Simulation summary

- Ti4VSi2B (I4/mcm): DFT (r2SCAN) atomic volume 13.7 A^3/atom
- LiLuVO4 (I212121): a learned potential, which relaxed it where DFT didn't MLIP-relaxed volume 10.11 A^3/atom, formation energy from geometry optimization with a machine learning interatomic potential alone -2.987 eV atom⁻¹, ΔE_hull from MLFF-only structural relaxation 102 meV atom⁻¹
- wurtzite-stannite copper zinc silicon selenide: DFT (r2SCAN) atomic volume 21.1 A^3/atom
- KEu2TaO5 (Immm): DFT-PBE maximum local moment m_max 6.51 Bohr magnetons, saturation magnetization 0.00 T, min(E_non-FM) − EFM -6 meV per magnetic atom
- Sr4Pt3Si5 (P-6m2): DFT (r2SCAN) magnetization M 0.00 μB per atom
- Cs2Pt3Se4 (Fmmm): hybrid DFT (HSE06) computed band-gap energy 2.16 eV
- Cs7Sn4I3 (P-43m): r²SCAN+rVV10 atomic volume 55.1 A^3/atom
- YHgSn2 (P4/mmm): DFT (r2SCAN) theoretical density 8.81 g/cm3, energy relative to the most stable decomposition products 43 meV atom⁻¹, cohesive energy 3.21 eV atom⁻¹, DOS(EF) 0.47 per eV per atom